{"formula": "β-phase ZrF₄(100)", "case": "reaction ZrI3* + F* + SiI4(g) → ZrI4* + SiFI3(g) at a top Zr atom (originally bonded to 6 F), A = 1.54 nm² per surface cell", "xc": "HSE06-D3(BJ)//r2SCAN+rVV10", "remark": "not checked against measurements", "reaction energy for uptake of the ligand [eV]": 0.35}
{"formula": "five-coordinate site of GaF₃(011̄2)", "case": "reaction Ga(OCH3)* + F* + Si(CH3)3(OCH3)(g) → Ga(OCH3)2* + SiF(CH3)3(g) at a top Ga atom (originally bonded to 5 F), A = 2.01 nm² per surface cell", "xc": "r2SCAN+rVV10", "remark": "not checked against measurements; a state may be metastable", "reaction energy for uptake of the ligand [eV]": -0.31}